{"formula": "the gas-phase dissociation RhCp(vtms)⁺ → Rh(vtms)⁺ (rearranged) + Cp", "case": "vtms: vinyltrimethylsilane", "xc": "ωB97M-V//ωB97X-D3(BJ)", "remark": "not checked against measurements", "dissociation energy at 0 K [eV]": 3.63}
{"formula": "zincblende zinc sulfide", "case": "point defect Co_Zn, μ_tot(q = 0) = 3 μB, μ_tot(q = -1) = 2 μB", "xc": "DD-r2SCAN", "remark": "such values missed their lab check", "emission width at 0 K (electron capture at charge 0) [eV]": 0.19, "emission width at 0 K (hole capture at charge -1) [eV]": 0.21}
{"formula": "low-density a-InGaZnO₄ (ρ = 5.24 g/cm³)", "case": "H atom (neighbours Ga at 1.72 Å (which has 4 O), Zn at 1.74 Å (3 O); nearest O at 2.48 and 2.61 Å) at an O vacancy holding one H (charge 0; as H on metal; the missing O was bonded to 2 Ga and 1 Zn; nearest metals Ga at 1.7 Å, Zn at 2.0 Å, Ga at 2.3 Å, Zn at 3.0 Å and Zn at 3.4 Å)", "xc": "HSE06 on r2SCAN geometries", "remark": "a learned potential made the glass; it may ionize in a larger cell; this form is never the stable one in HSE06", "net s spin on the atom (in its PAW sphere) [electrons]": 0.002}
{"formula": "reaction Hf(HN(CH3)2)(N(CH3)2)2CpN* → Hf(N(CH3)2)2CpN* + HN(CH3)2* on Hf/N-terminated HfN(100)", "xc": "r2SCAN+rVV10//rev-vdW-DF2", "remark": "the same calculation in rev-vdW-DF2 missed its lab check; the barrier may be far too high, as the path may not begin at the reactant's lowest pose", "activation barrier from the adsorbed reactant [eV]": 1.20}
{"formula": "gaseous SbBr2", "case": "name: antimony dibromide", "xc": "binary-encounter-Bethe (BEB) theory on Hartree-Fock orbitals with an ωB97M-V threshold", "remark": "this method missed its lab check", "peak total electron-impact ionization cross section [Å²]": 12.5}
{"formula": "CuAu-I ordered InGaAs2", "sg": "P-4m2", "case": "Sn on In's site next to a vacancy of As, In and Ga in alternate (001) planes (the real alloy is mostly random), charge 0, atom: In with 3 As at 2.71 to 2.93 Å, 1 Ga at 2.90 Å and 1 Sn at 3.23 Å, 1.8 Å from the defect", "xc": "HSE06 ΔSCF on r2SCAN geometries", "remark": "such values missed their lab check, which had only other elements; one k-point can split like atoms by about 0.3 eV", "core-level In 3d binding-energy shift (relative to the perfect crystal) [eV]": -0.06}
{"formula": "aqueous cleavage of the Si-H bond of SiH(NH2)2-H (a cluster model of hydrogen-rich nitride or polysilazane) by water", "case": "associative pathway in pure water, 3 extra explicit H2O", "xc": "LC-ωPBE-D3(BJ)/SMD//B3LYP-D4", "remark": "this method missed its lab check", "Gibbs energy of the fourth transition state relative to the separated reactants (Si-O forms and 2 H transfers, 25 °C) [kJ/mol]": 34.1, "Gibbs energy of the fourth intermediate relative to the separated reactants (adduct, 25 °C) [kJ/mol]": -33.8, "Gibbs energy of the fifth transition state relative to the separated reactants (Si-H breaks, 25 °C) [kJ/mol]": 31.1, "Gibbs energy of the fifth intermediate relative to the separated reactants (with the bond broken and a new group on the center, 25 °C) [kJ/mol]": -1.5, "Gibbs energy of the sixth transition state relative to the separated reactants (H transfer, 25 °C) [kJ/mol]": 2.5, "Gibbs energy of the product complex relative to the separated reactants (25 °C) [kJ/mol]": -101.6}
{"formula": "a-ZrO₂/a-Al₂O₃ stack", "case": "O vacancy (charge +2; 5.6 Å into the amorphous ZrO2 from the interface; nearest its centre are O at 1.7 Å, Zr at 2.5 Å and O at 2.6 Å) in a stack", "xc": "PBEsol on HSE06 geometries", "remark": "atoms' shifts narrowly missed their lab check; one small model of the interface; includes a wider rearrangement of the stack", "initial-state O 1s binding-energy shift caused by the defect (one atom 3.6 Å from the defect's centre) [eV]": 0.08, "initial-state Zr 3d binding-energy shift caused by the defect (one atom 3.6 Å from the defect's centre) [eV]": 0.12, "initial-state O 1s binding-energy shift caused by the defect (one atom 3.7 Å from the defect's centre) [eV]": 0.11}
{"formula": "the reaction AlH(CH3)2* → Al(CH3)2* + H* on Al-terminated RuAl(100) precovered with 11.2 CO per nm²", "case": "1.07 nm² cell", "xc": "rev-vdW-DF2", "remark": "this method missed its lab check on clean surfaces' barriers; an adsorbed state may be short-lived; the surface itself rearranges; the layer rearranges into a higher form than its reference, and a lower one may exist", "activation barrier from the adsorbed reactant [eV]": 1.42}
{"formula": "a bilayer of H-WSTe (Te-W-S from the bottom) on H-WSTe (S-W-Te from the bottom) in AbA AcA stacking", "case": "sites lettered from the bottom, anions in capitals", "xc": "rev-vdW-DF2", "remark": "not checked against measurements; sensitive to the choice of valence shells", "energy relative to AbA BaB stacking [meV per unit cell]": 87.12, "interlayer spacing between the facing atomic planes [Å]": 4.132}
{"formula": "aqueous conversion of [La(C6H5O2)(H2O)7]²⁺ (dodecahedral, singlet, ligand bound by 1 phenolic O, protonated at phenolic O) to [La(C6H5O2)(H2O)6]²⁺ (square antiprismatic, singlet, ligand bound by 1 phenolic O and 1 phenolic OH, protonated at coordinated phenolic O)", "case": "balanced by liquid water; ligand, in any protonation state: catecholate", "xc": "ωB97M-V/SMD//B3LYP-D4 with 12 explicit outer waters and a learned potential's vibrations", "remark": "not checked against measurements; unsure by about 10 kJ/mol", "standard Gibbs energy change at 25 °C [kJ/mol]": 6.0}
{"formula": "InP (F-43m) with F on 3.12% of the P sites (6.1×10²⁰ cm⁻³)", "case": "periodic array of neutral dopants, at the undoped r2SCAN+rVV10 lattice, site symmetry mm2, no spin-orbit coupling", "xc": "LAK on r2SCAN geometries", "remark": "not checked against measurements; another form is close in energy, and other methods may prefer it", "shift of the valence band edge on doping (aligned at the host's cores) [eV]": -0.053, "spectral weight kept by the valence band edge [%]": 88, "share of the valence band edge on F [%]": 0.4, "shift of the conduction band edge on doping (aligned at the host's cores) [eV]": 0.121, "spectral weight kept by the conduction band edge [%]": 81, "share of the conduction band edge on F [%]": 0.1}
{"formula": "nickel disilicide (NiSi₂)", "sg": "Fm3̄m, cubic", "case": "Ga diffusion via vacancies, occupying the Si lattice site, associated with a missing Si atom", "xc": "PBEsol on r2SCAN geometries", "remark": "not checked against measurements", "solute-vacancy binding energy (positive if they attract) [eV]": -0.07}
{"formula": "Pt(CO)₂(ads) → Pt(CO)(ads) + CO(ads) on Pt(111)", "xc": "r2SCAN+rVV10//rev-vdW-DF2", "remark": "the same calculation in rev-vdW-DF2 missed its lab check", "activation barrier from the adsorbed reactant [eV]": 0.15}
{"formula": "Ta solute at the Σ9 (114)[11̄0] STGB in bcc W", "case": "taking the place of tungsten atoms, 2.35 solute atoms per square nanometre", "xc": "r2SCAN", "shortest Ta-W distance [Å]": 2.71, "Bader charge of the Ta solute [e]": 1.05, "expansion normal to the boundary, relative to the clean one [Å]": 0.02}
{"formula": "first transition state in the aqueous cleavage of the Hf-N bond of Hf(NH2)3-NHHf(NH2)3 (a cluster model of a nitrogen-rich nitride of Hf) by F⁻", "case": "3 further explicit waters, etchant at 1 mol/L, a path on which the metal first binds the new group; at this point: Hf-F forms", "xc": "B3LYP-D4/C-PCM", "magnitude of the imaginary frequency [cm-1]": 58, "Hf-F distance (forming bond) [Å]": 3.401, "angle between the forming bond and the bond to the leaving group [degrees]": 63}